Simulation summary

r2SCAN ΔSCF on r2SCAN+rVV10 geometries run on ZrO₂(-111) (monoclinic, hydroxylated, bridging OH at 4.5 nm⁻²), Zr atom (in C4H11N2Zr; bonded to 2 N and C, and to 2 O of the surface) of the adsorbed product of the step O-Zr(NMe2)3* → O-Zr(NMe2)(NMeCH2)* + HNMe2 (earlier: Zr(NMe2)4 binds at O-H and loses NMe2 as HNMe2), coverage 0.75 per nm² (remark: its lab check passed, but had no case like this; the product may have lower forms; less sure for a transition metal in a compound) finished: Zr 3d5/2 binding energy shift relative to the substrate peak = -1.10 eV, initial-state Zr 3d5/2 chemical shift referenced to the substrate signal = -1.09 eV, final-state component of the Zr 3d5/2 CLS (referenced to the substrate line) = -0.01 eV
HSE06 ΔSCF on r2SCAN+rVV10 geometries run on SiO₂(101) (α-cristobalite, single SiOH: 4.9 nm⁻²), Zr atom (in C9H17N2O3Zr; bonded to 2 N and 3 C, and to O of the surface) of the adsorbed product of the step O-Zr(C5H5)(NMe2)2* + O3 → O-Zr(NMe2)2(C5H5O3)* (earlier: ZrCp(NMe2)3 binds at O-H and loses NMe2 as HNMe2), coverage 0.61 per nm² (remark: not checked against measurements; the product may have lower forms; less sure for a transition metal in a compound) finished: Zr 3d5/2 core-level shift (CLS) vs. gas-phase CpZr(NMe2)3 Zr bonded to 3 N and 5 C = 0.67 eV